Simulation summary

InAl2GaAsPSb2 (P1), 1 + 1 superlattice by r²SCAN → hole effective mass (harmonic mean over directions) 0.185 m0
niobium cobalt silicide (NbCoSi) (F$\bar{4}$3m, #216) by GGA-PBEsol → hole effective mass (harmonic mean over directions) 0.545 m0, Hill shear modulus 114.1 GPa, E$_{VRH}$ 289.7 GPa, elastic stiffness constant C$_{11}$ 363.2 GPa, elastic stiffness constant C$_{12}$ 132.9 GPa, elastic stiffness constant C$_{44}$ 113.4 GPa
Li$_2$MnBr$_2$Cl$_2$ (Pmm2, #25), 2 + 2 superlattice by GGA-PBEsol → hole effective mass (harmonic mean over directions) 2.047 m0, Hill shear modulus 14.26 GPa, E$_{VRH}$ 35.73 GPa, maximum spin magnetic moment on a single atom 4.406 Bohr magnetons, magnetocrystalline anisotropy energy (positive for an easy axis) -0.010 meV per atom, magnetocrystalline anisotropy energy per unit volume (positive values favor an easy axis) -0.075 MJ/m³
alpha-AgGaO2 (R-3m) by mBEEF (remark: doubtful) → hole effective mass (harmonic mean over directions) 0.720 m0
Rh2PtTi2Al2 (P21/m), 2 + 2 superlattice by HSE → hole effective mass (harmonic mean over directions) 1.440 m0
RbScSeS (Pm), 3 + 3 superlattice by GGA-PBEsol (remark: doubtful) → hole effective mass (harmonic mean over directions) 0.514 m0
ZnSiSbAs (I2$_1$2$_1$2$_1$, #24), 1 + 1 superlattice by HSE → hole effective mass (harmonic mean over directions) 0.156 m0
rubidium scandium sulfide (RbScS$_2$) (R3m, #160) by HSE (remark: doubtful) → hole effective mass (harmonic mean over directions) 0.558 m0
Rb2InGaAs2H2 (P3m1), 1 + 1 superlattice by GGA-PBEsol → hole effective mass (harmonic mean over directions) 0.173 m0
BaSrMg2O8 (C2), 1 + 1 superlattice by GGA-PBEsol → hole effective mass (harmonic mean over directions) 2.039 m0
YScC$_3$N$_6$ (P2$_1$/m, #11), 2 + 2 superlattice by GGA-PBEsol → hole effective mass (harmonic mean over directions) 1.438 m0, median optical transition energy E$_{med}$ 5.968 eV
Cd$_3$Hg$_3$S$_4$Se$_2$ (P1, #1), 1 + 1 superlattice by r²SCAN → hole effective mass (harmonic mean over directions) 0.117 m0, median optical transition energy E$_{med}$ 3.969 eV
calcium cadmium zinc sulfide (Ca$_2$CdZnS$_4$) (Pmm2, #25) by GGA-PBEsol → hole effective mass (harmonic mean over directions) 1.491 m0
barium copper arsenide (Ba$_2$CuAs) (Fm$\bar{3}$m, #225) by GGA-PBEsol (remark: doubtful: the gap is so narrow that the bands may be inverted) → hole effective mass (harmonic mean over directions) 0.289 m0
sodium lithium scandium sulfide (NaLiSc$_2$S$_4$) (P3m1, #156), 2 + 2 superlattice by r²SCAN → hole effective mass (harmonic mean over directions) 0.544 m0, median optical transition energy E$_{med}$ 5.511 eV
BaCaO4 (Cmme), 2 + 2 superlattice by HSE (remark: doubtful: two programs disagree under PBEsol) → hole effective mass (harmonic mean over directions) 2.757 m0